Computed values

Formula; Space group; System; Method; Remark; Surface energy [J/m2]
CaBe2Ge2-type SrPd2Sb2 (100) surface; -; 6.9 Å thin film; HSEsol; doubtful: it includes the strain energy of another functional's geometry; 0.89
LaRhP (110) surface; #109; 4.3 Å thin film; r2SCAN+SOC; -; 1.16
Ca3CuIn3Si2; P-62m; (10-10) surface, 12.5 Å film; PET-OMat-S (machine-learned potential); -; 0.79
Sr3P2 (10-10) surface; #164; 8.8 Å thin film; DFT-r2SCAN; -; 1.15